Calculated properties

MACE-MPA-0 (machine-learned potential) predicts that InAl2BSb4 [R3m, No. 160] has a bulk modulus B of 52 GPa.
PBEsol gives ordered Mg0.4Hg0.2Zn0.4Te [R3m, No. 160] a C13 of 27.53 GPa, a C33 of 74.59 GPa, a C44 of 11.93 GPa, a VRH Poisson's ratio of 0.339, a v_L (polycrystal) of 3.380 km s⁻¹ and a v_t (polycrystal) of 1.667 km s⁻¹.
MACE-MPA-0 (machine-learned potential) predicts that BaRhCu2 [R-3m, No. 166] has a ΔH_f of -0.10 eV/atom.
PBEsol gives ordered LaCu2Zn0.5Hg1.5 [C222, No. 21] a ΔH_f of -0.22 eV/atom.
r2SCAN gives SrMgAg5 [I-4m2, No. 119] (remark: without LO-TO splitting) a top zone-centre optical mode of 256 cm-1.
PBEsol predicts that InAsS [P21/m, No. 11] (uniaxial [100] strain of +0.8%) (remark: without LO-TO splitting) has a top zone-centre optical mode of 281 cm-1.
PBEsol gives double perovskite Ba2ScNbO6 (remark: without LO-TO splitting) a top zone-centre optical mode of 792 cm-1.
r2SCAN predicts that LaO2 [I41/amd, No. 141] has a mean density of states in a window of roughly ±0.2 eV centred on E_F of 1.433 states/eV per atom and a relative energy E_rel (reference: Immm structure) of 486.9 meV per atom.
r2SCAN+rVV10 predicts that W2SSe3 [P-1] has a calculated density of 8.366 g/cm3, an average distance from each atom to its closest neighbor of 2.477 Å, a lattice constant a of 6.524 Å, a b lattice parameter of 6.731 Å, a c lattice constant of 6.951 Å and an average W-site bond length (6 nearest neighbors) of 2.537 Å.
PET-OMAD-S (machine-learned potential) gives GaAl3P3N [Pmm2, No. 25] a ΔH_f of -0.58 eV/atom.
PBEsol predicts that CaCdCu4O6 [Pmm2] has a mean density of states in a window of roughly ±0.4 eV centred on E_F of 0.287 states/eV per atom, a Voigt–Reuss–Hill shear modulus of 27.80 GPa, a Young's modulus E in the Hill approximation of 74.58 GPa, a highest Γ-point phonon frequency of the simulation cell of 610.5 cm-1, a ΔE_mix vs. Pmmn CaCu2O3 and Pmmn CdCu2O3 of 1.643 meV per atom and a VRH Poisson's ratio of 0.342.
PBEsol+D3 gives H (hydrogen) [Pa-3, No. 205] (3 GPa) (remark: doubtful: the pseudopotential, basis or grid may have caused an error) a volume per atom of 6.0 Å3/atom.
r2SCAN predicts that SrMg2PAs [Cm, No. 8] has a volume per atom of 24.1 Å3/atom.
DD-RSH-CAM predicts that GaAl2P3 [P3m1, No. 156] (-2.4% equibiaxial strain in (0001)) has a calculated min. direct gap of 3.406 eV.
TPSSh predicts that ordered Ba0.75Ca0.25Se [Pm-3m, No. 221] has a calculated VBM–CBM gap of 2.70 eV.
vdW-DF-cx gives Hf3Ni2Ga [P4/mmm, No. 123] a mean density of states in a window of roughly ±0.2 eV centred on E_F of 0.751 states/eV per atom.
PET-MAD-S 1.6+D3(BJ) (machine-learned potential) gives PdPbF6 [R-3, No. 148] (+1% equibiaxial strain in (0001)) a lowest ω_opt(Γ) (< 0 if imaginary) of 84.89 cm-1.
rVV10 gives AgSnGaF6 [P3, No. 143] a calculated density of 5.485 g/cm3, an average distance from each atom to its closest neighbor of 2.059 Å, a lattice constant a of 5.675 Å, a c lattice constant of 4.454 Å and an average Ag-site bond length (6 nearest neighbors) of 2.536 Å.
HSE06+D3(BJ) predicts that Lu2CCl2 [R-3m] has a calculated VBM–CBM gap of 1.68 eV.
r2SCAN predicts that HfTiGa2Sb2 [Imma] has a volume per atom of 20.3 Å3/atom.
r2SCAN gives SnGeSi2O8 [Cmmm] a ΔH_f of -2.26 eV/atom.
PET-MAD-S 1.6 (machine-learned potential) predicts that Ca2Zn2In [Immm, No. 71] has a Voigt–Reuss–Hill shear modulus of 23.00 GPa, a Young's modulus E in the Hill approximation of 58.05 GPa, a VRH Poisson's ratio of 0.262, a v_L (polycrystal) of 3.990 km s⁻¹, a v_t (polycrystal) of 2.266 km s⁻¹ and a Debye temperature Θ_D from the average sound velocity of 259.5 K.
MACE-MPA-0 (machine-learned potential) gives BaHOI [P63mc, No. 186] a C44 of 1.87 GPa and a VRH Poisson's ratio of 0.393.
PET-OMAD-S+D3(BJ) (machine-learned potential) gives ordered GaP0.2As0.8 [R3m, No. 160] (remark: without LO-TO splitting) a top zone-centre optical mode of 364 cm-1.
AM05 predicts that Mg3Sc2Rh [P4/mmm] has a ΔH_f of -0.35 eV/atom.
rMS-RPBEl gives TiNb2B4 [Immm, No. 71] a ΔH_f of -0.91 eV/atom.
PET-OMat-S (machine-learned potential) gives Sc2Te [I4/mmm, No. 139] (-1.5% equibiaxial strain in (001)) a volume per atom of 22.5 Å3/atom.
WC predicts that KMg4SbBi2 [P4/mmm, No. 123] (uniaxial [001] strain of +0.8%) has an E_strained − E_unstrained of 0.226 meV per atom and an axial stress under uniaxial loading (tensile positive) of 0.284 GPa.
AM05 gives LiMnSb [P4/nmm] (remark: not the ground state) a net magnetization of 1.30 μ_B/atom.
r2SCAN+D3(BJ) gives Ca2PbBr6 [C2/m, No. 12] (+1.2% equibiaxial strain in (001)) a volume per atom of 34.0 Å3/atom.
HSE06 gives YCuS2 [P3m1] a calculated min. direct gap of 3.153 eV.
r2SCAN gives Pt2Mo-type MoNi2 a mean density of states in a window of roughly ±0.2 eV centred on E_F of 0.683 states/eV per atom and a ⟨v_F⟩ of 3.989 10⁵ m/s.